r2SCAN+U run on CuMnTeO6 in P1 finished: crystal density = 5.49 g/cm3, energy relative to competing phases = 41 meV atom⁻¹
r²SCAN run on tetragonal Rh3MgH4 in P4/mmm finished: formation energy from the elements = -0.13 eV per atom
HSE06 run on Cd5Te3Se2 in R3m finished: calculated band gap = 1.05 eV; vs expt.: CdSe0.4Te0.6 (alloy): band gap = 1.32 eV (minimum of gap versus composition)
r²SCAN run on rhombohedral PbSnB2O6 in R-3c finished: crystal density = 6.07 g/cm3, energy relative to competing phases = 0 meV atom⁻¹, crystal binding energy relative to isolated atoms = 5.70 eV per atom
r2SCAN with independent particles and HSE06's gap, at long wavelengths run on monoclinic Hg2Ag5Cl9 in C2/m, gap: HSE06, wavelength: 589, thickness: 500 finished: long-wavelength refractive index (IPA) = 1.99, static birefringence Δn (IPA) = 0.200
GGA-PBE run on monoclinic Au5Mn2 in C2/m finished: formation energy from the elements = -0.08 eV per atom
r²SCAN run on TaVCN in R3m finished: volume = 10.0 Å³ per atom
r2SCAN+rVV10 run on zinc-blende InSb in F-43m finished: crystal density = 5.67 g/cm3, energy relative to competing phases = -183 meV atom⁻¹, crystal binding energy relative to isolated atoms = 2.92 eV per atom; vs expt.: density = 5.77 g/cm³ (300 K), cohesive energy = 523 kJ/mol (298 K, enthalpy of atomization at 25 C)
r²SCAN run on Cr2NiSb3 in R32 finished: maximum local magnetic moment = 3.15 Bohr magnetons, μ0M = 0.00 T, unsigned degree of spin polarisation at EF = 0.0 %, energy change from FM to the most stable non-FM ordering = -184 meV per magnetic atom
r2SCAN+U run on monoclinic Co2RbO3 in Cc finished: crystal density = 4.83 g/cm3, energy relative to competing phases = 5 meV atom⁻¹
r²SCAN run on tetragonal MnLa2SrS5 in I4/mcm finished: net magnetic moment μ = 0.00 Bohr magnetons per atom
r²SCAN run on tetragonal InAu2Pa2 in P4/mbm finished: crystal density = 13.28 g/cm3, energy relative to competing phases = 81 meV atom⁻¹, crystal binding energy relative to isolated atoms = 4.74 eV per atom, DOS(EF) = 0.95 per eV per atom
r²SCAN run on Ti3NiAl5 in Imma finished: volume = 15.1 Å³ per atom
GGA-PBE run on monoclinic WS2 in Pm finished: crystal density = 6.14 g/cm3, energy relative to competing phases = 137 meV atom⁻¹, crystal binding energy relative to isolated atoms = 5.53 eV per atom, DOS(EF) = 0.19 per eV per atom; vs expt.: WS2 (P63/mmc): cohesive energy = 5.71 eV per atom (heats of formation); WS2 (hexagonal, P63/mmc): density = 7.5 g/cm³ (298 K)
r2SCAN+rVV10 run on tetragonal PbNaRbSe2 in I-4m2 finished: volume = 33.2 Å³ per atom
r²SCAN run on orthorhombic Be3BO3F3 in Cmc21 finished: volume = 12.9 Å³ per atom